First-principles data

We ran PBEsol+DMFT on TaPd₂Au [I4/mmm] (keeping the TaPd₂Cu lattice) and found that its largest lasting moment of a d shell in the paramagnet is 0.022 μB, its largest instantaneous moment of a d shell is 0.776 μB and its mass enhancement of the quasiparticles is 1.009.